| formula | functional | mean density of states in a window of roughly ±0.2 eV centred on EF [states/eV per atom] | ⟨vF⟩ [10⁵ m/s] | spin polarization P close to the Fermi level [%] | highest spin magnetic moment among all atomic sites [Bohr magnetons] |
|---|---|---|---|---|---|
| Heusler Co₂FeGe | r²SCAN | 0.153 | 9.894 | 96.71 | 3.143 |